## a-HfO₂ slab with 6.7 surface OH per nm², reaction GaMe3 → GaMe2* + Me* (GaMe3 = trimethylgallium), 1.19 nm² supercell
rev-vdW-DF2//r²SCAN+rVV10 results
remark: r2SCAN+rVV10 missed its lab check on barriers; one patch of a glass that a learned potential made
energy barrier with respect to the adsorbed state: 0.77 eV
TS energy relative to separated reactants: -0.12 eV

## Si-H-terminated α-cristobalite SiO₂(101) (4.9 groups/nm²), reaction BuSH → SBu* + H* (by S-H scission, opening one of the surface's Si-O bonds; BuSH = butanethiol), 1.63 nm² supercell
rev-vdW-DF2//r²SCAN+rVV10 results
remark: r2SCAN+rVV10 missed its lab check on barriers
energy barrier with respect to the adsorbed state: 1.64 eV
TS energy relative to separated reactants: 1.27 eV

## a-Al₂O₃ slab with 7.2 surface OH per nm², reaction AsH3 → AsH2* + H*, 1.11 nm² supercell
r²SCAN+rVV10 results
remark: this method missed its lab check on barriers; one patch of a glass that a learned potential made; the slab has a lower form
energy barrier with respect to the adsorbed state: 2.05 eV
TS energy relative to separated reactants: 1.64 eV

## otherwise H-terminated Si(001)-(2×1), reaction B(CH3)3(g) → B(CH3)2* + CH3* (dissociative adsorption) at the two atoms of one dimer (bare Si and bare Si), 2.36 nm² supercell
HSE06-D3(BJ)//r²SCAN+rVV10 with a ωB97M-V cluster correction results
remark: r2SCAN+rVV10 missed its lab check on barriers
ΔE‡ relative to the adsorbed reactants: 0.01 eV
ETS relative to the separated reactants: -0.37 eV
ΔE‡_rev: 1.90 eV
overall energy barrier (largest rise from any state to a subsequent one): 0.01 eV

## Si0.5Ge0.5(100)-(2×1), with one H on each dimer atom, etch step (*Si)2(*SiH)GeH + HF(g) → (*Si)(*SiH)GeHF + *SiH (HF breaking the Ge-Si back bond), at a site where one Ge atom starts bonded to H at 1.54, Si at 2.40, Si at 2.41, Si at 2.44 Å, 1.22 nm² cell
ωB97M-V//r²SCAN+rVV10 with a CCSD(T) cluster correction results
remark: r2SCAN+rVV10 missed its lab check on barriers; a lower path may exist; one random arrangement of the alloy
reaction barrier with respect to the adsorbed reactant: 2.23 eV
TS energy relative to separated reactants: 2.05 eV
backward reaction barrier: 1.61 eV
overall barrier (largest rise from any state to a later one): 2.23 eV

## Nb(110) with 3.3 F per nm² on its terrace, etch step *NbO + *F → NbOF(g) (the Nb is an adatom, and takes F from the terrace), 1.23 nm² cell
rev-vdW-DF2//r²SCAN+rVV10 results
remark: not checked against measurements; its electronic state is in doubt
activation barrier: 0.50 eV

## TiN(100) clean surface, reaction Si2Cl6 → SiCl3* + SiCl3* (dissociative adsorption; SiCl3 = trichlorosilyl), 1.16 nm² surface cell
RPBE//r²SCAN+rVV10 results
remark: r2SCAN+rVV10 missed its lab check on barriers
activation energy with respect to the adsorbed reactant: 0.43 eV
transition state energy with respect to the isolated reactants: -0.02 eV
backward reaction barrier: 0.42 eV

## bare Ge(100) with tilted surface dimers in a p(2×2) arrangement, etch step (*Ge)2(*GeF)GeF → the surface without it + GeF2(g) (GeF2 leaving, with its neighbour's F; once the site has reacted with 1 F2), 1.28 nm² surface cell
rev-vdW-DF2//r²SCAN+rVV10 results
remark: r2SCAN+rVV10 missed its lab check on barriers; a lower path may exist; a structure isn't fully relaxed; for the first to leave a perfect terrace; it's only for a move to another site; its electronic state is in doubt; the saddle may be that of another motion
activation barrier: 1.42 eV
reverse activation barrier relative to an intermediate: 0.26 eV

## clean strained Si(001)-(2×1), ε∥ = +1.5%, reaction Sn (second layer) + Si (top layer) → Sn (top layer) + Si (second layer) (direct exchange between the top two layers; the two bonded atoms swap places directly, with no adatom or vacancy to help), 2.44 nm² surface cell
rev-vdW-DF2//r²SCAN+rVV10 results
remark: not checked against measurements; a bare dimer is flat rather than buckled in some state; on this stretched face a flat dimer may be lower
activation barrier: 0.99 eV
Ea,rev (from an intermediate): 1.49 eV

## amorphous ZrO₂ network, reaction Zr-O + NH3 → Zr-NH2 + H-O of one molecule with one Zr-O bond, one representative bond, d(Zr–O) = 2.05 Å, forming ∠Zr–O–Zr = 98° and 140°, attacked Zr bound to 7 O, leaving O to 3 Zr
r²SCAN on r²SCAN+rVV10 geometries results
remark: barely checked against measurements; a learned potential made the glass; other bonds change too; probably about 0.2 eV too low, to judge by coupled cluster on molecules; the search is unsure in glasses with a metal; includes the molecule's move from another atom, where it may react more easily; the attacked bond doesn't fully break
activation energy relative to the molecule's lowest-energy state next to the bond: 1.21 eV

## bare W(110), reaction WF6 → WF5* + F* (dissociative adsorption), 1.13 nm² cell
rev-vdW-DF2//r²SCAN+rVV10 results
remark: r2SCAN+rVV10 missed its lab check on barriers; a barrierless path may exist
activation energy with respect to the adsorbed reactant: 0.08 eV
transition state energy with respect to the isolated reactants: -1.57 eV
backward reaction barrier: 1.46 eV

## β-Si3N4(0001) with 6.0 NH2 and 6.0 NH per nm², reaction N-H* + SiI4 → N-SiI3* + HI (first ligand exchange), 1.50 nm² cell
r²SCAN+rVV10 results
remark: this method missed its lab check on barriers; a lower path may exist
activation energy with respect to the adsorbed reactant: 1.01 eV
transition state energy with respect to the isolated reactants: 0.51 eV
reverse barrier from the adsorbed products: 1.30 eV
Ea,overall incl. desorption (largest energy increase from any state to a later one): 1.01 eV

## hydroxylated β-Ga2O3(010), with 5.8 terminal OH and 5.8 bridging OH per nm², etch step *Ga + *OH + HF(g) → *Ga-F + H2O(g) (HF turning OH into H2O), 1.37 nm² surface cell
rev-vdW-DF2//r²SCAN+rVV10 results
remark: not checked against measurements
reaction barrier measured from the adsorbed initial state: 0.24 eV
barrier height relative to the separated reactants: -0.62 eV
reverse barrier from the adsorbed products: 0.46 eV

## bare Si₀.₂₅Ge₀.₇₅(001)-2×1 surface, epitaxially strained to silicon (−3.0%), reaction SiH4(g) → SiH3* + H* (dissociative adsorption) at the two atoms of one dimer (bare Si and bare Si), 2.36 nm² surface cell
rev-vdW-DF2//r²SCAN+rVV10 results
remark: r2SCAN+rVV10 missed its lab check on barriers; one random arrangement of the alloy
activation energy with respect to the adsorbed reactant: 0.38 eV
transition state energy with respect to the isolated reactants: 0.09 eV
backward reaction barrier: 1.98 eV
overall energy barrier (largest rise from any state to a later one): 0.38 eV

## InF3(01-12), ligand transfer F* + Hacac → acac* + HF, which hands acac to a top In atom (originally bonded to 6 F), 1.17 nm² cell
r²SCAN+rVV10 results
remark: this method missed its lab check on barriers; the barrier may be largely the molecule's release from another site
reaction barrier with respect to the adsorbed reactant: 0.67 eV
TS energy relative to separated reactants: -0.61 eV
reverse barrier from the adsorbed products: 0.23 eV

## clean (110) InP, reaction SiH4(g) → SiH3* + H* (dissociative adsorption; SiH3 goes to the P atom and H to the In atom) at two bonded surface atoms (bare In and bare P), 1.47 nm² supercell
RPBE//r²SCAN+rVV10 results
remark: r2SCAN+rVV10 missed its lab check on barriers
ΔE‡ relative to the adsorbed reactants: 1.16 eV
ETS relative to the separated reactants: 1.26 eV
ΔE‡_rev: 1.34 eV
overall energy barrier (largest rise from any state to a subsequent one): 1.26 eV

## amorphous InGaZnO₄ with an areal OH density of 6.9 groups/nm², reaction O-H* + O-Ta(NMe2)4* → (O)2Ta(NMe2)3* + HNMe2 (later ligand exchange; following O-H* + Ta(NMe2)5 → O-Ta(NMe2)4* + HNMe2; the grafted Ta is bonded to two O of the surface), 1.16 nm² surface cell
RPBE//r²SCAN+rVV10 results
remark: r2SCAN+rVV10 missed its lab check on barriers; a higher saddle may lie on the way; one patch of a glass that a learned potential made
activation barrier: 1.19 eV
reverse barrier from the adsorbed products: 0.42 eV
Ea,overall incl. desorption (largest energy increase from any state to a later one): 1.19 eV

## Cu (100) surface, no adsorbates, etch step CF4(g) → CF3 (on 1 Cu) + F (on 2 Cu) (CF4 breaking its C-F bond), 1.01 nm² surface cell
rev-vdW-DF2//r²SCAN+rVV10 results
remark: not checked against measurements
reaction barrier with respect to the adsorbed reactant: 1.62 eV
TS energy relative to separated reactants: 1.51 eV
backward reaction barrier: 1.62 eV
overall barrier (largest rise from any state to a later one): 1.62 eV

## pristine bixbyite In₂O₃(111), etch step CH3Cl(g) → CH3 (on 1 O) + Cl (on 2 In) (CH3Cl breaking its C-Cl bond), 1.78 nm² surface cell
RPBE//r²SCAN+rVV10 results
remark: not checked against measurements
reaction barrier measured from the adsorbed initial state: 1.68 eV
barrier height relative to the separated reactants: 1.58 eV
ΔE‡_rev: 2.62 eV